Within r²SCAN on HSE06 geometries, Ag_Al in 2H-aluminum nitride (charge 0, spin 1, about C1 symmetry, nucleus: Ag with 4 N at 2.12 to 2.17 Å, part of the defect, 2.17 Å from the atom with the most spin) (remark: transition-metal guests' couplings missed their lab check; the orbital term is left out, and may be large) is found to have an axial ¹⁰⁷Ag hyperfine coupling b (A∥ = a + 2b) of 5.91 MHz.

The reaction Si-O + CH3OH → Si-OCH3 + H-O of one molecule with one Si-O bond in a-SiOCN (11 at.% H, Si40O40N18C10H14 supercell) (at one 1.63 Å bond picked for a low transition state, with the attacked Si bonded to 4 O, and the leaving O to 2 Si at an angle of 144° to the bond) was studied in transition-state theory on r²SCAN+rVV10 (remark: not checked against measurements; the glass is a bond-switching model; no tunnelling or back reaction), where its log10 of the prefactor in s⁻¹ (including the zero-point term, 25 °C) equals 13.3, its log10 of the rate constant in s⁻¹ (once the molecule is beside the bond, 400 °C) equals 6.2, its log10 of the rate per bond in s⁻¹ (in equilibrium with the gas at 1 bar, 400 °C) equals 4.2, its log10 of the prefactor in s⁻¹ (including the zero-point term, 400 °C) equals 12.2, its log10 of the rate constant in s⁻¹ (once the molecule is beside the bond, 900 °C) equals 8.4 and its log10 of the rate per bond in s⁻¹ (in equilibrium with the gas at 1 bar, 900 °C) equals 4.4.

Within DFT (PBEsol), Au diffusion along the Cu(111)/Si-terminated 3C-SiC(111) coincidence interface (matched at 13:9 surface cells, rotated by 13.9°, SiC strained by -1.4% and -1.4%) (remark: the same calculation in r2SCAN missed its lab check; an idealized interface) is found to have a segregation energy from its most stable site in bulk Cu (negative if bound) of -0.33 eV.

2H-MoTe2 (P63/mmc) with S on 1% of the Te sites (2.6×10²⁰ cm⁻³) (bulk layered crystal, periodic array of neutral dopants, at the undoped r2SCAN+rVV10 lattice, no spin-orbit coupling) was studied in r²SCAN on r²SCAN+rVV10 geometries (remark: the same calculation in HSE06 missed its lab check), where its computed change in the band gap on doping (between the host-like band edges) equals -0.002 eV.

Within rev-vdW-DF2, CH3CH2CH2CH3 on the mixed aluminum/ruthenium-terminated RuAl (110) surface (remark: this method missed its lab check on binding energies) is found to have a harmonic free energy of adsorption at 10 Pa (200 °C) of 0.47 eV, a harmonic free energy of adsorption at 10 Pa (300 °C) of 0.70 eV and a harmonic free energy of adsorption at 10 Pa (400 °C) of 0.93 eV.

Within r²SCAN+rVV10, a shorted capacitor of tetragonal (P4mm) BaTiO3 (001) on SrO-ended SrRuO3(001) and under SrO-ended SrMoO3(001) (17 cation planes thick, ending in TiO2, cubic perovskite SrRuO3 and cubic perovskite SrMoO3 strained to fit the film, abrupt single-domain model, polarized away from the top interface, at the interface that the polarization points toward) (remark: not checked against measurements) is found to have an areal density of contacts from the film's Ti to the electrode's Sr of 25.4 per nm², a shortest length of contacts from the film's Ti to the electrode's Sr of 3.41 Å, a mean length of contacts from the film's Ti to the electrode's Sr of 3.41 Å, an areal density of contacts from the film's Ba to the electrode's Sr of 6.4 per nm², a shortest length of contacts from the film's Ba to the electrode's Sr of 3.99 Å and a mean length of contacts from the film's Ba to the electrode's Sr of 3.99 Å.

the aqueous cleavage of the Si-O bond of SiF3-OZr(OH)3 (a cluster model of a silicate of Zr) by HF with H3O⁺ (3 further explicit waters, etchant at 1 mol/L, its parts already together, associative path) was studied in ωB97M-V/SMD//B3LYP-D4 (remark: this method missed its lab check; the change with temperature is unreliable; the metal has fewer neighbors than in many solids, so may react far more easily than its film; the metal may hold too few waters; forms with a further bridge, which can be much lower, were left out), where its Gibbs energy barrier at 80 °C (largest rise from the reactants or any minimum reached first) equals 37.1 kJ/mol and its log10 of the Eyring rate per bond in s⁻¹ (80 °C, 1 mol/L of preassociated etchant) equals 7.4.

Within DFT (r2SCAN), an O atom (bonded to 2 In and 2 Zn; 3.42 Å from the defect) at an O vacancy holding two H (charge 0; as two H on metals; the missing O was bonded to 2 In and 1 Zn; nearest metals Zn at 1.9 Å, In at 2.2 Å, In at 2.4 Å, Zn at 3.2 Å and In at 3.4 Å) in amorphous In-Zn-O with In:Zn = 5:1 (remark: such values missed their lab check; a learned potential made the glass; the structure isn't a minimum in HSE06) is found to have a quadrupole coupling C_Q of ¹⁷O of 3.53 MHz and a field-gradient asymmetry η of 0.14.

The band of the symmetric Ru-C stretch of CH bonded to two C and Ru (one mode per cell) at the reacting site before the step O-Ru(C5H5)* + HCOOH → O-Ru(O2CH)* + CpH (earlier: RuCp2 binds at O-H and loses Cp as CpH) on α-cristobalite SiO2(101) with 4.9 single silanols per nm² (1.6 nm² cell) was studied in r²SCAN+rVV10 (remark: not checked against measurements; less sure, as it couples to atoms that were held), where its infrared intensity (per cell, field normal to the surface) equals 8.3 km/mol.

F in-diffusion at θ-CuAl2(001) (Al termination) (1.4 F atoms/nm², from its most stable site up to 2.15 Å deep to that 2.15 to 5 Å deep) was studied in RPBE on rescaled rev-vdW-DF2 geometries (remark: not checked against measurements), where its overall barrier (without zero-point energy) equals 0.46 eV.

Si2Cl6 adsorption on GaN(0001) covered by OH on 0.75 and H2O on 0.25 of the top Ga atoms (coverage 0.95 per nm², intact) was studied in ωB97M-V//r²SCAN+rVV10 (remark: not checked against measurements; partly dissociated, with a bond stretched by over 18%; the slab has an unscreened polarization field; the surface is metastable, as it has a lower form; at best metastable, as a reacted form is lower in r2SCAN+rVV10; a bond of the surface opens), where its adsorption energy (negative if bound) equals -0.90 eV.

Within LAK on r²SCAN geometries, an O atom (bonded to 2 In and 1 Ga; 3.29 Å from the defect) at an O vacancy (charge 0; the missing O was bonded to 3 In and 1 Ga; nearest metals Ga at 1.6 Å, In at 2.1 Å, In at 2.6 Å, In at 2.6 Å and Ga at 3.6 Å) in amorphous In-Ga-O with In:Ga = 1:1 (remark: such values missed their lab check; a learned potential made the glass) is found to have a quadrupole coupling C_Q of ¹⁷O of 1.59 MHz.

a single Pt adatom at a close-packed step of Rh(100) was studied in DFT (PBEsol) (remark: the same calculation in r2SCAN+rVV10 missed its lab check on metal adatoms), where its adsorption energy at the step's foot, from the free atom (negative if bound) equals -6.429 eV.

Within RPBE on r²SCAN geometries, Si migration by the vacancy mechanism in V2N (space group P-31m) (on V's site, paired with a vacancy of V) (remark: the same calculation in r2SCAN missed its lab check) is found to have an activation energy of diffusion at a fixed vacancy concentration of 1.99 eV.

Indium hopping between interstitial positions in theta-alumina (path: the lowest for long-range travel along one line, charge +1) was studied in DFT (r2SCAN) (remark: not checked against measurements), where its migration barrier equals 1.00 eV.

Within DFT (PBEsol), antipolar Pbca-HfO2 with 6.25% of the host cations replaced by yttrium and 6.25% by phosphorus (stress-free, one quasi-random Hf28Y2P2O64 cell) (remark: not checked against measurements) is found to have a computed band gap (counting any defect levels) of 3.80 eV.

Cl occupying the oxygen site in a-InGaZnO4 (at an O site originally bonded to Zn at 1.97 Å, In at 2.06 Å, In at 2.20 Å, In at 2.21 Å) was studied in hybrid DFT (HSE06) (remark: a learned potential made the glass; not checked against measurements; one site in one model), where its Fermi level, counted upwards from the conduction band minimum, at which the ion takes two electrons and parts into a neutral O vacancy and a distant ion (charge +1) equals -0.11 eV.

C_i in pentatitanium trisilicide (space group P63/mcm, #193) (most stable site, C next to 6 Ti, C taken from diamond) was studied in r²SCAN+rVV10 on rescaled r²SCAN geometries (remark: not checked against measurements), where its solution energy (without zero-point energy) equals -2.06 eV.

A surface As atom (bonded to 2 Ga and In, and to Si of the adsorbate; 0.5 Å below the adsorbate-free surface's top heavy atom) beside reacted SiH2Cl2 (split into ClH2Si (on As) and Cl (on Ga)) on bare In0.5Ga0.5As (110) substrate (coverage 0.69 per nm²) was studied in r²SCAN+rVV10 (remark: the alloy is an ordered stand-in; other products may be lower), where its shortest bond length As-Ga equals 2.48 Å, its longest bond length As-Ga equals 2.58 Å, its bond length As-In equals 2.65 Å and its bond length As-Si (to the adsorbate) equals 2.32 Å.

Within hybrid DFT (HSE06), H_i in the interfacial region of GeO2 on Ge(001) (7.7 Å into the Ge from interface 2, bonded to 2 Ge at charge +1, bonded to 1 Ge at charge -1, Fermi level at the VBM of Ge, against H2 molecules) (remark: one site in one model; not checked against measurements) is found to have a formation energy (charge +1) of 1.25 eV and a formation energy (charge 0) of 1.71 eV.

gaseous InH3 (name: indium trihydride) was studied in binary-encounter-Bethe (BEB) theory on Hartree-Fock orbitals with an ωB97M-V threshold (remark: this method missed its lab check), where its peak total electron-impact ionization cross section equals 5.56 Å².

The removal of one surface atom as GeCl2(g) on Ge(111)–Cl (one Cl per surface Ge) after uptake of 14.4 O per nm² (1.25 nm² cell) was studied in r²SCAN+rVV10 (remark: not checked against measurements; a rebuilt layer, which a real surface needn't reach; an upper bound), where its removal energy (at the easiest site found, with any ligands taken from the surface) equals 1.95 eV.

A Zn atom (bonded to 4 O; 2.50 Å from the defect) at interstitial H (charge +1; as a hydroxyl; nearest metals Zn at 2.3 Å, Zn at 2.5 Å, In at 2.7 Å, In at 2.7 Å and In at 2.7 Å) in amorphous In-Zn oxide (In:Zn = 1:2) was studied in DFT (r2SCAN) (remark: not checked against measurements; a learned potential made the glass; without the cell's charged background, about 0.2 eV higher per unit of positive charge; with the core hole its sign may differ), where its initial-state Zn 1s binding-energy shift (relative to its element's mean in the defect-free film) equals 0.17 eV and its initial-state Zn 1s binding-energy shift (relative to the same atom without the defect) equals 0.13 eV.

Within hybrid DFT (HSE06), Zr on C's site in Si2CN4 (space group Aea2) (remark: this charge state isn't settled) is found to have a distance from the Zr atom to its nearest neighbour, N (charge -2) of 1.89 Å, a displacement of the Zr atom from the lattice site (charge -2) of 1.80 Å, a distance from the Zr atom to its nearest neighbour, N (charge -4) of 1.92 Å and a displacement of the Zr atom from the lattice site (charge -4) of 1.51 Å.